First-principles data

We ran r²SCAN on Mn3Co3Ga2 [Pmmm, No. 47] and found that its formation energy from the elements is -0.2 eV per atom.

We ran r²SCAN+rVV10 on CsCeHgTe3 [Cmcm, No. 63] and found that its formation energy from the elements is -1.2 eV per atom.

We ran r²SCAN on Ba3Sr3Ca8 [C2/m, No. 12] and found that its formation energy from the elements is 0.0 eV per atom.

When C2H4N3O4PZn [Pca21, No. 29] is calculated with r²SCAN+rVV10, the formation energy from the elements is -0.9 eV per atom.

We ran r²SCAN on Sn2GeSi [I-42d, No. 122] and found that its formation energy from the elements is 0.1 eV per atom.

We ran r²SCAN on LaMgIn5 [P4/mmm, No. 123] and found that its formation energy from the elements is -0.4 eV per atom.

We ran r²SCAN on Mg3NiAg2In3 [P-62m] and found that its formation energy from the elements is -0.2 eV per atom.

When Mg2PdGa [P21/m, No. 11] is calculated with r²SCAN, the formation energy from the elements is -0.5 eV per atom.